Calculated properties

Compound & Case & Functional & Remark & Result \\
\hline
the reaction acac* → CH3C(CH)O* + CH3CO* on Ru(10-15) & acac: acetylacetonate & r2SCAN+rVV10//rev-vdW-DF2 & the same calculation in rev-vdW-DF2 missed its lab check & reaction barrier measured from the adsorbed reactant 0.73 eV \\
β-phase Si3N4(0001) with surface group densities of 6.0 nm⁻² (NH2) and 6.0 nm⁻² (NH) & reaction N-Hf(NMe2)3* + NH3 → N-Hf(NH2)(NMe2)2* + HNMe2 (co-reactant's ligand exchange; following N-H* + Hf(NMe2)4 → N-Hf(NMe2)3* + HNMe2; the grafted Hf is bonded to one NH and one NH2 of the surface), slab model with a 1.50 nm² lateral cell & r2SCAN+rVV10 & this method missed its lab check on barriers & activation energy with respect to the adsorbed reactant 0.93 eV; transition state energy with respect to the isolated reactants 0.19 eV; ΔE‡_rev (adsorbed products) 0.38 eV \\